DFT results

α-cristobalite SiO2(101) with 4.9 single silanols per nm², band of the Si-O stretch of OH bonded to Si (mixed with the motion of the slab's own bonds; bend of OH bonded to Si; the higher in wavenumber of 2 such; 3 modes per cell) at the reacting site after the step La-O-H* + HfCl4 → La-O-HfCl3* + HCl (earlier: LaCp3 binds at O-H and loses Cp as CpH, then H2O replaces the grafted group's Cp with OH, releasing CpH (twice)), 1.6 nm² cell | rev-vdW-DF2 (remark: the product may have lower forms) | mean length of the stretching bonds 1.636 Å